Simulation summary

Compound	Symmetry	System	Method	Result
C2NbSi	R3m, rhombohedral	-	r²SCAN	volume 12 Å³ per atom
W-Ir-Co compound WIr2Co	Cmcm, orthorhombic	-	MACE-MPA-0 (machine-learned potential)	volume 14 Å³ per atom
ordered MoSSe0.5Te0.5	P3m1, trigonal	-2% biaxial strain in the (0001) plane	rev-vdW-DF2	hole mass (harmonic mean over directions) 1.387 m_e; energy relative to the unstrained cell 12.12 meV/atom; mean in-plane stress, positive in tension -4.835 GPa
Ta-Nb-Ti compound Ta2Nb3Ti2	R-3m, rhombohedral	-	PET-OMat-S (machine-learned potential)	shear modulus (Hill average) 18.96 GPa; Young's modulus (Hill average) 54.53 GPa; elastic constant C11 172.4 GPa; elastic constant C12 131.4 GPa; elastic constant C13 137.3 GPa; elastic constant C33 168.4 GPa